With HSE06 at r2SCAN's lattice, we obtain for the (C_O–Ge_Si) defect complex in low quartz (SiO2) (C1-symmetric defect with net charge -1) a bond length C-Si (at the defect) of 1.763 Å.
With r2SCAN+rVV10, we obtain for a free-standing (-111) film of 5 cation layers cut from monoclinic (P21/c) ZrO2 (at +1.5% biaxial strain, bare) (remark: not checked against measurements) a spacing between cation layers 1 and 2 (counted from the surface, mean of both faces) of 3.143 Å and a spacing between cation layers 2 and 3 (counted from the surface, mean of both faces) of 3.132 Å.
Calculations on Zr(NEtMe)4 adsorbed on bare bixbyite In2O3(111) (intact molecule, surface coverage 0.56 nm^-2) with r2SCAN+rVV10 yield a shortest bond from adsorbate N to surface In of 2.30 Å, a shortest bond from adsorbate Zr to surface O of 2.25 Å, a largest change in Zr-N bond length on adsorption of 0.213 Å, a largest change in C-N bond length on adsorption of 0.030 Å and a largest change in C-H bond length on adsorption of -0.014 Å.
Calculations on a vacancy of Si next to interstitial O in diamond cubic Si (Fd-3m) (charge -1, spin 1/2, about C2v symmetry, nucleus: Si with 4 Si at 2.36 to 2.37 Å, 3.97 Å from the atom with the most spin, mean of 2 alike) with DD-PBE0 on HSE06 geometries (remark: rough, as it's sensitive to the k-mesh; the isotropic part lacks core polarization) yield an isotropic ²⁹Si hyperfine coupling a of -16.1 MHz and an axial ²⁹Si hyperfine coupling b (A∥ = a + 2b) of -2.88 MHz.
Calculations on an ordered monolayer of the phosphonic acid C11H25O3P (R-PO(OH)2 → RPO3H* + ½ H2, R = undecyl) on adsorbate-free Cu(111) surface (molecular coverage 4.55 nm⁻², 1 per periodic cell) with rev-vdW-DF2 (remark: this kind of calculation missed its lab check; such changes were mostly too negative) yield a change in work function on coating of -1.04 eV.
With CCSD(T)//ωB97X-D3(BJ), we obtain for the gas-phase dissociative ionization e⁻ + GaH(NMe3) → Ga(NMe3)⁺ + H + 2 e⁻ (remark: not checked against measurements) a thermochemical threshold energy at 0 K of 7.61 eV.
With optB88-vdW//rev-vdW-DF2, we obtain for the reaction Co(Cp)* → Co* + (Cp)* on Si-terminated CoSi2(111) (remark: this method puts whole depositions too far uphill) a reaction energy (each species adsorbed separately) of 1.10 eV.
With r2SCAN (VASP), we obtain for C-site Tl at the (111) ISF in C (Fd-3m) (charge state -1, relative to its bulk site) (remark: not checked against measurements) a site energy (0.3 Å from the fault's middle, in hexagonal stacking) of -1.129 eV, a site energy (1.8 Å from the fault's middle, in hexagonal stacking) of -0.445 eV, a site energy (2.3 Å from the fault's middle, in cubic stacking) of -0.496 eV, a site energy (3.9 Å from the fault's middle, in cubic stacking) of 0.201 eV and a site energy (10.1 Å from the fault's middle, in cubic stacking) of 0.000 eV.
With r2SCAN+rVV10, we obtain for the band of the Ti-F stretch of F bonded to Ti (6 modes per cell) on fluorinated anatase TiO2(001), with 4.7 terminal F per nm² (cell covering 1.3 square nanometres) (remark: the real surface's full reconstruction is left out) a mean length of the stretching bonds of 1.741 Å and a Cartesian force constant between the bond's two atoms (along the bond) of 27.8 eV/Å².
Calculations on decomposition of adsorbed CHNH to adsorbed CH and adsorbed NH on the Co(0001) surface with harmonic transition-state theory on r2SCAN+rVV10//rev-vdW-DF2 (remark: the same calculation in rev-vdW-DF2 missed its lab check on barriers; the saddle has no imaginary mode on a rigid slab) yield a log10 of the forward rate constant in s⁻¹ (200 °C) of 2.4, a log10 of the forward rate constant in s⁻¹ (300 °C) of 4.3, a log10 of the forward rate constant in s⁻¹ (400 °C) of 5.6 and a log10 of the backward rate constant in s⁻¹ (300 °C, per site at unit coverages) of 4.2.
With detailed balance with unit sticking on r2SCAN+rVV10//rev-vdW-DF2, we obtain for Ni(CH2CHCH2)Cp adsorbed on Al/Ni-terminated NiAl(110) (remark: the same calculation in rev-vdW-DF2 missed its lab check on binding energies) a log10 of the desorption rate constant in s⁻¹ (200 °C) of 10.1, a log10 of the desorption rate constant in s⁻¹ (300 °C) of 11.2 and a log10 of the desorption rate constant in s⁻¹ (400 °C) of 11.9.
Calculations on gaseous In(O2CH)2 (name: bis(formato)indium) with r2SCAN-D4//ωB97X-D3(BJ) (remark: not checked against measurements) yield a vertical ionization energy of 8.55 eV, an adiabatic ionization energy of 7.57 eV, a vertical electron affinity of 1.94 eV, an adiabatic electron affinity of 2.72 eV and an anion vertical detachment energy of 3.31 eV.
Calculations on SiBrI3* dissociation to SiI3* + Br* over Si-terminated TiSi(210) (lattice constants b < c < a) with harmonic transition-state theory on RPBE//rev-vdW-DF2 (remark: it probably has a faster way to split; no saddle was found on the path) yield a log10 of the reaction probability per collision from the gas (300 °C) of 0.0.
Calculations on a surface As atom (bonded to 3 Ga; level with the surface's top heavy atom; one of 6 alike) of bare GaAs(110) with PBEsol ΔSCF on r2SCAN+rVV10 geometries (remark: its calibration, in a metal, may not carry over) yield a core-level As 3d5/2 binding energy (from the vacuum level, calibrated to one measured line) of 45.57 eV.
With DFT (r2SCAN), we obtain for an O atom (bonded to 1 In, 1 Ga and 2 Zn at 1.85 to 2.14 Å) in non-crystalline InGaZnO4 formed by cooling at 270 kelvin per picosecond (quenched structure 2, no defects) (remark: such values missed their lab check; a learned potential made the glass) a quadrupole coupling C_Q of ¹⁷O of -3.65 MHz and a field-gradient asymmetry η of 0.29.
Calculations on a free-standing (110) film of 3 cation layers cut from α-PbO2-type (Pbcn) GeO2 (indexed on a 4.3 × 5.3 × 4.8 Å cell, bare) with r2SCAN+rVV10 (remark: the same calculation in HSE06 missed its lab check; the k-mesh can miss a band edge) yield an ionisation energy (from the bulk band edge, mean of both faces) of 8.27 eV.
With r2SCAN ΔSCF, we obtain for the (Ga_Zn–N_O) defect complex in zincite (ZnO) (charge 0, atom: N with 1 Ga at 1.84 Å and 3 Zn at 1.94 to 1.95 Å, part of the defect) (remark: such values missed their lab check) a core-level N 1s binding-energy shift (relative to N on O's site at charge -1) of 1.04 eV, an initial-state part of the N 1s shift (relative to N on O's site at charge -1) of 0.89 eV and a final-state (screening) part of the N 1s shift (relative to N on O's site at charge -1) of 0.15 eV.
With r2SCAN ΔSCF, we obtain for the (O_Se–P_Se) defect complex in 2H-WSe2 (P63/mmc) (2H polytype, at the measured lattice, charge -1, atom: O with 3 W at 2.07 to 2.08 Å, part of the defect) (remark: such values missed their lab check) a core-level O 1s binding-energy shift (relative to O on Se's site at charge 0) of -0.48 eV, an initial-state part of the O 1s shift (relative to O on Se's site at charge 0) of -0.48 eV and a final-state (screening) part of the O 1s shift (relative to O on Se's site at charge 0) of 0.00 eV.
Calculations on the reaction SiCl* + H* → HCl* + Si* on Ni-terminated δ-Ni2Si(100) (axes b < a < c) with harmonic transition-state theory on rev-vdW-DF2 (remark: this method missed its lab check on barriers; the surface itself rearranges) yield a log10 of the backward rate constant in s⁻¹ (300 °C, per site at unit coverages) of 9.4.
With DFT (r2SCAN), we obtain for O-deficient, Ca-doped monoclinic HfO2 (P21/c), 9.38% of cation sites holding Ca and 4.69% of O sites empty for charge neutrality (fully relaxed Hf29Ca3O61 supercell, one special quasi-random structure) (remark: not checked against measurements) a shortest edge of the pseudocubic cell of 5.154 Å, a middle edge of the pseudocubic cell of 5.202 Å and a longest edge of the pseudocubic cell of 5.309 Å.
Calculations on the reaction AlH2(Cp)* → AlH(Cp)* + H* on Al/Co-terminated CoAl(110) with rev-vdW-DF2 (remark: this method missed its lab check) yield an activation barrier from the adsorbed reactant of 0.04 eV and an energy of the transition state relative to the gas-phase reactant of -3.85 eV.
Calculations on Ca2MgPt2 (Immm) (crystal structure from r²SCAN, cell edges a, b, c in order of increasing length) with r2SCAN+SOC + Boltzmann transport with a constant mean free path (remark: the same calculation in r2SCAN missed its lab check) yield an apparent carrier density from the size of the mean Hall coefficient at 295 K of 5.16 ×10²² cm⁻³ and a Hall mobility at 295 K per nm of mean free path of 0.767 cm²/(V s).
Calculations on an inhibitor layer of (dimethylamino)dimethyl(octyl)silane (bound by SiMe2(nOct)(NMe2) → SiC12H28N* + ½ H2) on Mo(110) (clean surface) (cell footprint 1.54 nm²) with rev-vdW-DF2//r2SCAN+rVV10 (remark: r2SCAN+rVV10 missed its lab check on layers' densities and losses) yield a reaction energy per added molecule (from 0 to 0.7 per nm²) of -2.08 eV, a reaction energy per added molecule (from 0.7 to 1.3 per nm²) of -1.55 eV, a reaction energy per added molecule (from 1.3 to 2 per nm²) of -0.89 eV, a reaction energy per added molecule (from 2 to 2.6 per nm²) of -0.53 eV and a reaction energy per added molecule (from 2.6 to 3.3 per nm²) of 3.68 eV.
With HSE06 on r2SCAN geometries, we obtain for an O atom (bonded to 4 Ga; 2.51 Å from the defect) at an O vacancy holding one H (charge -1; as H on metal; the missing O was bonded to 3 Ga; nearest metals Ga at 1.7 Å, Ga at 1.9 Å, Ga at 2.3 Å, Ga at 3.4 Å and Ga at 3.6 Å) in amorphous Ga2O3 (remark: such values missed their lab check; a learned potential made the glass; metals trap two of the electrons, and in HSE06 such forms are almost never as stable as charge +1) a quadrupole coupling C_Q of ¹⁷O of 5.05 MHz.
Calculations on an unsupported (110) nanosheet comprising 8 cationic layers of c-HfO2 (Fm-3m) (with 3 adsorbed H2O per face in a 36 Å² surface unit cell) with r2SCAN+rVV10 (remark: not checked against measurements; the film left that phase as it relaxed, and what it became depends on the search; some molecules are loosely bound and turn easily; sensitive to the arrangement of H) yield an effective coordination number in cation layer 1 (counted from the face with the higher vacuum level) of 6.1, an effective coordination number in cation layer 2 (counted from the face with the higher vacuum level) of 6.6, an effective coordination number in cation layer 3 (counted from the face with the higher vacuum level) of 6.8, an effective coordination number in cation layer 4 (counted from the face with the higher vacuum level) of 6.8, an effective coordination number in cation layer 5 (counted from the face with the higher vacuum level) of 6.8 and an effective coordination number in cation layer 6 (counted from the face with the higher vacuum level) of 6.8.
With LC-ωPBE-D3(BJ)/SMD//B3LYP-D4 with no outer waters, we obtain for the aqueous conversion of [Cu(C10H12N2O8)]²⁻ (distorted octahedral, doublet, ligand bound by 2 amine N and 4 carboxyl O) to [Cu(C10H12N2O8)(H2O)]²⁻ (square pyramidal, doublet, ligand bound by 2 amine N and 2 carboxyl O) (balanced by liquid water; ligand, in any protonation state: ethylenediaminetetraacetate) (remark: not checked against measurements) a standard Gibbs energy change at 25 °C of 25.2 kJ/mol.
Calculations on P in place of one Al atom 2.2 Å below the Al/Rh-terminated RhAl(110) surface with RPBE on rescaled rev-vdW-DF2 geometries (remark: the same calculation in rev-vdW-DF2 missed its lab check on pure metals) yield a substitution energy (P taken from gaseous PH3 minus 3/2 H2, Al returned to solid Al) of 1.71 eV and a segregation energy (from the like site 4.3 Å deep, negative if this site is favored) of -0.53 eV.
Calculations on an isolated pair of neutral Ar and Lu atoms (lowest electronic state found, head-on collision, by centre-of-mass energy) with scalar-relativistic ωB97M-V (remark: not checked against measurements) yield a distance of closest approach (at 1 eV) of 2.411 Å, a distance of closest approach (at 3 eV) of 2.067 Å, a distance of closest approach (at 10 eV) of 1.718 Å, a distance of closest approach (at 30 eV) of 1.408 Å, a distance of closest approach (at 100 eV) of 1.083 Å and a distance of closest approach (at 300 eV) of 0.828 Å.
Calculations on an In atom (with a share of the trapped electrons; neighbours O at 2.10, 2.27 and 2.35 Å; H at 2.28 Å; nearest metal In at 2.92 Å; 1.86 Å from the defect) at an O vacancy holding one H (charge -1; as H on metal; the missing O was bonded to 4 In; nearest metals In at 1.9 Å, In at 2.1 Å, In at 2.3 Å, In at 2.6 Å and Zn at 3.1 Å) in amorphous In-Zn oxide (In:Zn = 1:1) with r2SCAN ΔSCF (remark: not checked against measurements; a learned potential made the glass; it may ionize in a larger cell; metals trap two of the electrons, and in HSE06 such forms are almost never as stable as charge +1; without the cell's charged background, about 0.2 eV higher per unit of positive charge) yield a core-level In 3d binding-energy shift (relative to its element's mean in the defect-free film) of -0.34 eV.
With PBEsol on rescaled r2SCAN geometries, we obtain for a free-standing 3.05 nm thick (110) film of Ag (Fm-3m) (21 atomic layers) a density of states at the Fermi level of 0.287 states/(eV atom).
With rev-vdW-DF2, we obtain for single Ru atom on freestanding monolayer 1H-TaS2 with an O_S substitutional defect in the upper face (at the lowest-energy site) a Hirshfeld moment of Ru of 0.00 μB and a net spin moment of 0 μB.
With RPBE//rev-vdW-DF2, we obtain for conversion of the ring species cyclo[CCHCHCHCHCH]* to cyclo[CCCHCHCHCH]* with release of H* onto Rh(111) (remark: not checked against measurements) a reaction energy (each species adsorbed separately) of -0.12 eV.